With DFT (r2SCAN), we obtain for TiP-type molybdenum monocarbide (in the MoN lattice) a minimum optical phonon frequency ω<sub>min</sub> at the Γ point (imaginary modes negative) of 154.6 cm^-1.